Computed values

With PBEsol on HSE06 geometries, we obtain for interstitial Fe in wurtzite GaN (P63mc) (charge +3, spin 5/2, about C3v symmetry, nucleus: Ga with 4 N at 1.93 to 2.05 Å, 3.99 Å from the atom with the most spin, mean of 3 alike) a nuclear quadrupole coupling constant (NQCC) of gallium-69 of 31.7 MHz and a spin-up minus spin-down electron count in the atom's Voronoi cell of 0.021 electrons.